First-principles data

Ta4CrRh in P2/m by HSE06 => volume 16.2 Å³/atom
ErCoC in P4_2/mmc by PBEsol => volume 14.3 Å³/atom
Sn5CdTe3Se3 in P1 by r²SCAN => volume 30.4 Å³/atom
Sr3Ca5 in R-3m by MACE-MPA-0 (machine-learned potential) => volume 47.1 Å³/atom